Computed values

Calculations on a thin (010)-oriented layer of gallium (Ga) (~12 Å thick) with PBEsol+D4 yield a calculated energy gap of 0.00 eV.
Calculations on a (11-20)-oriented surface of trigonal MoZnInF<sub>6</sub> (space group #149) (11.0 Å thick) with HSE12s yield a calculated energy gap of 3.39 eV.
With WC, we obtain for orthorhombic Au<sub>2</sub>Ag (space group #62) a calculated energy gap of 0.00 eV.
Calculations on an atomically thin sheet of Ge<sub>2</sub>Si<sub>10</sub>H<sub>3</sub> (chlorine replacing the outermost hydrogen) with sX-LDA yield a calculated energy gap of 0.84 eV.
With HISS, we obtain for the (010) surface of Ba3NF3 (space group P21/m) (8.0 Å film) a calculated energy gap of 1.71 eV.
With HSEsol, we obtain for a (100)-oriented surface of tetragonal cesium uranate (Cs<sub>2</sub>UO<sub>4</sub>) (space group #139) (4.4 Å thick) a calculated energy gap of 3.70 eV.
Calculations on a thin (100)-oriented layer of BaPd<sub>2</sub>Sb<sub>2</sub> (thickness ≈ 7 Å, Pt substituted for the outermost Pd) with HSE yield a calculated energy gap of 0.00 eV.
With LDA, we obtain for orthorhombic W<sub>2</sub>VSnS<sub>8</sub> (space group #44) a calculated energy gap of 0.00 eV.